At the r2SCAN level, tetragonal ZrSiSe4 (space group I41/amd) shows a K0 of 71 GPa.
At the PET-MAD-S 1.6 (machine-learned potential) level, hexagonal Hf4B2GeZn (space group P-6m2) shows a K0 of 109 GPa.
According to PET-MAD-S 1.6 (machine-learned potential), rhombohedral InSb (space group R3m) (at the lattice parameters of BiSb) has a K0 of 18 GPa. Experimentally, unstrained InSb (zincblende, F-43m) has a bulk modulus of 48.3 GPa.
At the SevenNet-l3i5 (machine-learned potential) level, trigonal Co3Ni5Si4 (space group P3m1) shows a K0 of 224 GPa.
According to SevenNet-l3i5 (machine-learned potential), rhombohedral Sc2CoCrO6 (space group R-3) has a K0 of 121 GPa.
At the r2SCAN level, cubic S (space group Pm-3m) (at a pressure of 1.5 GPa) shows a K0 of 97 GPa. Measurements on S (orthorhombic, Fddd) at ambient pressure find a bulk modulus of 7.61 GPa.
According to PET-MAD-S 1.6+D3(BJ) (machine-learned potential), cubic Cs2SnF6 (space group Fm-3m) has a K0 of 19 GPa.
At the PBEsol level, tetragonal Co2TaAl (space group P4/mmm) (at the lattice parameters of Ti2TaAl) shows a K0 of 49 GPa.
At the r2SCAN level, cubic WLi6 (space group Fm-3m) (remark: doubtful: a missing or small moment may come from starting with too little spin, or none) shows a K0 of 22 GPa.
According to PET-MAD-S 1.6+D3(BJ) (machine-learned potential), cubic MgZn3S4 (space group P-43m) has a K0 of 73 GPa.
According to PET-OMat-S (machine-learned potential), monoclinic Y3Zn4Al2 (space group C2/m) has a K0 of 70 GPa.
At the PET-OMat-S (machine-learned potential) level, tetragonal MgZrNi2 (space group P42/mmc) shows a K0 of 97 GPa.
At the PBEsol level, orthorhombic Fe6Pt5Ni (space group Immm) shows a K0 of 230 GPa.
According to PET-OMat-S (machine-learned potential), orthorhombic Ta2Pd2GeSi (space group Pmc21) has a K0 of 188 GPa.
According to r2SCAN, triclinic Li7In (space group P-1) has a K0 of 19 GPa.
According to r2SCAN, monoclinic Ba2Ag2HfS5 (space group C2/m) has a K0 of 61 GPa.
At the PET-MAD-S 1.6 (machine-learned potential) level, V2C (space group P-3m1) shows a K0 of 213 GPa.
At the r2SCAN level, tetragonal Nb4MoGa (space group P4/mcc) shows a K0 of 174 GPa.
According to PBEsol, Co3Mo2Al (space group P4/mmm) has a K0 of 252 GPa.
At the PET-MAD-S 1.6 (machine-learned potential) level, cubic Rb2AgLuF6 (space group Fm-3m) shows a K0 of 45 GPa.
According to r2SCAN, tetragonal BaLuTe2F (space group P4/mmm) has a K0 of 51 GPa.
According to PET-OMat-S (machine-learned potential), rhombohedral Ti8SiC3 (space group R-3m) has a K0 of 93 GPa.
At the r2SCAN level, cubic Mg2GeO4 (space group Fd-3m) shows a K0 of 182 GPa. In experiments on it, the bulk modulus is 179 GPa (spinel, single crystal, 298 K, adiabatic).
At the PBEsol level, trigonal Ta3TiC2Pb2 (space group P3m1) shows a K0 of 159 GPa.